Relaxed structures from a DFT study of these cases:
- tricarbonyl(cycloheptatriene)molybdenum adsorbed on a full inhibitor layer of acetylacetone (enol) (bound by Hacac → C5H7O2* + ½ H2; 3.4 per nm²) on bare TiN(100)
- the reaction Mo(cht)(CO)3 → Mo(cht)(CO)2* + CO* (Mo(cht)(CO)3 = tricarbonyl(cycloheptatriene)molybdenum) at a full inhibitor layer of acetylacetone (enol) (bound by Hacac → C5H7O2* + ½ H2; 3.4 per nm²) on bare TiN(100)
- the reaction Mo(cht)(CO)3 → C10H7MoO3* + H* (by C-H scission, on the surface's metal atoms; Mo(cht)(CO)3 = tricarbonyl(cycloheptatriene)molybdenum) at a full inhibitor layer of acetylacetone (enol) (bound by Hacac → C5H7O2* + ½ H2; 3.4 per nm²) on bare TiN(100)
- the reaction [C5H7O2]* + Mo(cht)(CO)3 → [C5H7O2]Mo(cht)(CO)2* + CO (Mo(cht)(CO)3 = tricarbonyl(cycloheptatriene)molybdenum) at a full inhibitor layer of acetylacetone (enol) (bound by Hacac → C5H7O2* + ½ H2; 3.4 per nm²) on bare TiN(100)
- tricarbonyl(cycloheptatriene)molybdenum adsorbed on a full inhibitor layer of acetylacetone (enol) (bound by Hacac → C5H7O2* + ½ H2; 3.4 per nm²), less one molecule per cell, on bare TiN(100)
- the reaction Mo(cht)(CO)3 → Mo(cht)(CO)2* + CO* (and then CO leaves to the gas; Mo(cht)(CO)3 = tricarbonyl(cycloheptatriene)molybdenum) at a full inhibitor layer of acetylacetone (enol) (bound by Hacac → C5H7O2* + ½ H2; 3.4 per nm²), less one molecule per cell, on bare TiN(100)
- the reaction [C5H7O2]* + Mo(cht)(CO)3 → [C5H7O2]Mo(cht)(CO)2* + CO (Mo(cht)(CO)3 = tricarbonyl(cycloheptatriene)molybdenum) at a full inhibitor layer of acetylacetone (enol) (bound by Hacac → C5H7O2* + ½ H2; 3.4 per nm²), less one molecule per cell, on bare TiN(100)
- the reaction Mo(cht)(CO)3 → C10H7MoO3* + H* (by C-H scission, on the surface's metal atoms; Mo(cht)(CO)3 = tricarbonyl(cycloheptatriene)molybdenum) at a full inhibitor layer of acetylacetone (enol) (bound by Hacac → C5H7O2* + ½ H2; 3.4 per nm²), less one molecule per cell, on bare TiN(100)

They can include metastable forms and reference structures, such as a clean host or a free molecule. Learned potentials proposed many of the starting structures, and made any amorphous part.

A slab (C34H43MoN80O12Ti80), relaxed in r2SCAN+rVV10 with the first 80 atoms held:
250
Lattice="13.3585 0 0 0 13.3585 0 0 0 30" pbc="T T F"
N 0 0 6
N 6.679 0 6
Ti 4.676 0.668 6
Ti 11.355 0.668 6
N 2.672 1.336 6
N 9.351 1.336 6
Ti 0.668 2.004 6
Ti 7.347 2.004 6
N 5.343 2.672 6
N 12.023 2.672 6
Ti 3.34 3.34 6
Ti 10.019 3.34 6
N 1.336 4.008 6
N 8.015 4.008 6
Ti 6.011 4.676 6
Ti 12.691 4.676 6
N 4.008 5.343 6
N 10.687 5.343 6
Ti 2.004 6.011 6
Ti 8.683 6.011 6
N 0 6.679 6
N 6.679 6.679 6
Ti 4.676 7.347 6
Ti 11.355 7.347 6
N 2.672 8.015 6
N 9.351 8.015 6
Ti 0.668 8.683 6
Ti 7.347 8.683 6
N 5.343 9.351 6
N 12.023 9.351 6
Ti 3.34 10.019 6
Ti 10.019 10.019 6
N 1.336 10.687 6
N 8.015 10.687 6
Ti 6.011 11.355 6
Ti 12.691 11.355 6
N 4.008 12.023 6
N 10.687 12.023 6
Ti 2.004 12.691 6
Ti 8.683 12.691 6
Ti 0 0 8.112
Ti 6.679 0 8.112
N 4.676 0.668 8.112
N 11.355 0.668 8.112
Ti 2.672 1.336 8.112
Ti 9.351 1.336 8.112
N 0.668 2.004 8.112
N 7.347 2.004 8.112
Ti 5.343 2.672 8.112
Ti 12.023 2.672 8.112
N 3.34 3.34 8.112
N 10.019 3.34 8.112
Ti 1.336 4.008 8.112
Ti 8.015 4.008 8.112
N 6.011 4.676 8.112
N 12.691 4.676 8.112
Ti 4.008 5.343 8.112
Ti 10.687 5.343 8.112
N 2.004 6.011 8.112
N 8.683 6.011 8.112
Ti 0 6.679 8.112
Ti 6.679 6.679 8.112
N 4.676 7.347 8.112
N 11.355 7.347 8.112
Ti 2.672 8.015 8.112
Ti 9.351 8.015 8.112
N 0.668 8.683 8.112
N 7.347 8.683 8.112
Ti 5.343 9.351 8.112
Ti 12.023 9.351 8.112
N 3.34 10.019 8.112
N 10.019 10.019 8.112
Ti 1.336 10.687 8.112
Ti 8.015 10.687 8.112
N 6.011 11.355 8.112
N 12.691 11.355 8.112
Ti 4.008 12.023 8.112
Ti 10.687 12.023 8.112
N 2.004 12.691 8.112
N 8.683 12.691 8.112
N 6.67 0.003 10.238
Ti 11.314 0.648 10.219
Ti 4.65 0.658 10.22
Ti 0.697 2.003 10.23
Ti 7.381 2 10.219
N 5.343 2.675 10.238
N 12.021 2.667 10.241
Ti 3.305 3.339 10.221
Ti 9.987 3.326 10.226
Ti 6.047 4.691 10.22
Ti 12.724 4.682 10.219
N 4.01 5.348 10.243
N 10.688 5.336 10.241
Ti 1.981 6.027 10.227
Ti 8.656 5.997 10.213
Ti 11.383 7.339 10.22
Ti 4.681 7.368 10.243
N 9.356 8.013 10.236
Ti 0.696 8.677 10.232
Ti 7.331 8.671 10.211
N 12.027 9.35 10.239
Ti 3.333 10.029 10.246
Ti 10.007 10.049 10.208
N 8.006 10.689 10.24
Ti 12.703 11.348 10.233
Ti 6 11.353 10.236
Ti 2.024 12.681 10.234
Ti 8.685 12.703 10.215
N 13.355 0.002 10.25
N 2.672 1.334 10.263
N 9.353 1.335 10.272
N 1.335 4.012 10.26
N 8.014 4.002 10.26
N 0.001 6.684 10.264
N 6.672 6.681 10.261
N 2.682 8.019 10.271
N 5.341 9.357 10.26
N 1.337 10.687 10.273
N 4.009 12.02 10.269
N 10.689 12.018 10.26
Ti 5.336 2.684 12.201
Ti 12.014 2.665 12.21
Ti 4.011 5.359 12.219
Ti 10.689 5.353 12.217
Ti 9.35 8.015 12.207
Ti 12.014 9.346 12.223
Ti 13.356 13.35 12.233
Ti 6.653 0.018 12.293
N 4.687 0.69 12.299
N 11.376 0.66 12.338
N 0.647 1.996 12.347
N 7.334 1.999 12.32
N 10.038 3.342 12.344
N 3.356 3.363 12.336
N 5.989 4.669 12.323
N 12.663 4.665 12.314
N 2.021 6.011 12.307
N 8.71 6.015 12.316
N 0.654 8.686 12.308
N 7.375 8.671 12.269
Ti 5.369 9.349 12.343
N 3.356 10.021 12.316
N 10.012 9.982 12.299
Ti 8.021 10.69 12.302
N 6.017 11.366 12.287
N 1.984 12.7 12.313
N 8.664 12.696 12.255
Ti 2.675 1.348 12.417
Ti 1.341 4.011 12.391
Ti 8.027 3.995 12.405
Ti 0.007 6.681 12.409
Ti 6.698 6.666 12.427
N 4.686 7.343 12.352
N 11.334 7.35 12.353
Ti 2.685 8.022 12.438
Ti 1.335 10.679 12.442
N 12.673 11.356 12.36
Ti 3.997 12.029 12.431
Ti 10.682 12.002 12.394
Ti 9.353 1.305 12.539
O 10.213 11.695 14.33
O 9.537 1.164 14.383
O 2.871 1.355 14.37
O 7.858 4.045 14.363
O 1.148 4.122 14.376
O 6.763 6.68 14.405
O 13.28 6.665 14.394
O 2.63 8.065 14.373
O 5.979 9.577 14.436
O 1.365 10.653 14.4
O 3.983 12.078 14.397
O 6.639 13.31 14.437
C 7.027 10.089 14.751
C 7.378 12.467 14.865
H 12.653 1.996 15.271
C 0.307 3.882 15.298
H 1.033 1.88 15.447
H 3.932 3.518 15.396
C 7.15 3.926 15.412
C 12.726 6.195 15.439
H 12.344 10.715 15.392
Mo 8.526 11.136 15.402
C 10.29 1.138 15.482
C 3.488 1.432 15.485
H 6.042 2.118 15.459
H 10.7 3.253 15.497
H 11.048 7.492 15.549
C 6.507 6.331 15.599
C 2.251 8.069 15.587
C 1.398 10.43 15.649
C 10.629 11.984 15.621
C 4.146 12.385 15.613
H 7.75 1.89 15.669
C 0.168 2.458 15.75
H 2.072 5.969 15.771
C 6.928 2.544 15.94
C 12.867 4.877 15.886
C 10.84 13.356 16
C 4.028 0.328 16.135
C 3.566 2.79 16.127
C 6.578 5.017 16.077
H 5.306 8.02 16.14
H 10.952 9.914 16.094
C 11.51 10.86 16.09
H 0.425 12.293 16.08
C 10.382 2.461 16.183
C 11.862 7.155 16.201
C 1.697 9.184 16.227
C 2.497 6.796 16.343
H 3.909 10.391 16.317
H 2.575 3.133 16.424
H 3.572 6.614 16.411
H 12.453 8.042 16.447
H 5.544 10.993 16.364
C 6.123 7.425 16.549
C 4.508 11.271 16.547
C 1.13 11.607 16.548
H 9.404 2.766 16.563
H 6.975 8.105 16.627
H 12.282 4.589 16.749
H 2.058 12.161 16.703
H 13.357 2.384 16.825
H 11.389 0.13 16.928
H 11.07 2.418 17.025
H 6.749 2.536 17.016
H 4.219 2.792 16.997
H 6.172 4.832 17.063
H 11.44 6.726 17.109
H 11.886 11.01 17.098
H 4.377 0.475 17.15
H 2.072 6.812 17.346
H 1.556 9.105 17.299
H 6.738 12.285 17.342
H 6.903 9.98 17.425
H 8.855 0.39 17.473
H 5.873 7.046 17.539
H 0.759 11.297 17.524
C 7.747 11.917 17.487
C 7.835 10.517 17.556
H 4.385 11.55 17.593
H 8.785 8.633 17.91
C 8.898 9.7 18.092
C 8.576 12.963 18.188
C 9.969 10.077 18.831
H 7.897 0.117 18.889
C 9.791 12.596 18.971
H 10.639 9.285 19.151
C 10.348 11.403 19.25
H 10.276 0.103 19.419
H 11.233 11.436 19.881
